DFT results

We ran r2SCAN+rVV10 on GaAs (110) surface, bare before adsorption, with 17.7 × 10¹⁴ Br atoms/cm² adsorbed (lateral cell area of 1.35 nm²) (remark: a lower structure may exist; a rebuilt layer, which a real surface needn't reach; from a provisional projection) and found that its initial-state average ICOHP of the back bonds to As left unbroken, for surface Ga that gains 1 added Br neighbors is -4.91 eV and its post-modification mean ICOHP of surviving back bonds to As at surface Ga bonded to 1 added Br is -5.16 eV.